DFT results

We ran HSE06 + SOC on As₂Te₅ in C2/m and found that its Seebeck coefficient at zero doping and T = 300 K is 25 μV K⁻¹, its Seebeck coefficient at zero doping and T = 600 K is 11 μV K⁻¹ and its Seebeck coefficient at zero doping and T = 900 K is -15 μV K⁻¹. We ran r2SCAN + SOC on TaSb₂ (tantalum diantimonide) in C2/m (remark: The undoped crystal's own electrons and holes change the coefficient by 10 μV/K or more up to 10²⁰ per cm³ at 300 K, up to 10²¹ at 600 K and up to 10²¹ at 900 K, and the second set's often at heavier doping and lower temperature too. Those values, of which some even have their sign reversed, hang on the overlap, and on giving electrons and holes the same relaxation time. HSE06 gives these bands no gap) and found that its Seebeck coefficient S of the undoped material at 300 K along the principal axis of lowest conductivity is -15 μV K⁻¹, its Seebeck coefficient S of the undoped material at 600 K along the principal axis of lowest conductivity is -24 μV K⁻¹ and its Seebeck coefficient S of the undoped material at 900 K along the principal axis of lowest conductivity is -21 μV K⁻¹. We ran HSE06 + SOC on KTlO in C2/m and found that its Seebeck coefficient at zero doping and T = 900 K is -611 μV K⁻¹. We ran HSE06 + SOC on CaBi₂O₆ in P4₂/mnm and found that its intrinsic Seebeck coefficient along the a axis at 600 K is -694 μV K⁻¹, its intrinsic Seebeck coefficient along the a axis at 900 K is -489 μV K⁻¹, its Seebeck coefficient Sc of the undoped material at 600 K is -707 μV K⁻¹ and its Seebeck coefficient Sc of the undoped material at 900 K is -497 μV K⁻¹.